Within r²SCAN, FeCrF6 (R-3, #148) is found to have a largest local moment of 4.01 μ_B, a magnetization of 0.24 T and an energy by which FM order is favored over the best competing order of -61 meV per magnetic atom. Within GGA-PBE, BaFeCu2As2 (Cmcm, #63) is found to have a largest local moment of 2.04 μ_B, a magnetization of 0.00 T, an absolute value of the spin polarization at EF of 0.0 % and an energy by which FM order is favored over the best competing order of -85 meV per magnetic atom. Within GGA-PBE, BaVO2N (Cmc21, #36) is found to have a total magnetic moment per atom of 0.0 μ_B/atom. K2MgPdF6 (P4/mmm, #123) was studied in r²SCAN, where its density equals 3.78 g cm⁻³, its energy relative to the most stable decomposition products equals 12 meV atom⁻¹ and its E_coh equals 4.11 eV/atom. RbAlMo2O8 (P-3, #147) was studied in r²SCAN, where its density equals 3.63 g cm⁻³, its energy relative to the most stable decomposition products equals -20 meV atom⁻¹ and its E_coh equals 5.64 eV/atom. Within GGA-PBE, ZrCo2Ge2 (I4/mmm, #139) is found to have a total magnetic moment per atom of 0.0 μ_B/atom. Li3Ni3NbO8 (C2/m) was studied in r²SCAN, where its total magnetic moment per atom equals 0.0 μ_B/atom. ordered Ba0.5Sr0.5HCl (P4/nmm, #129) was studied in HSE, where its calculated bandgap equals 4.7 eV.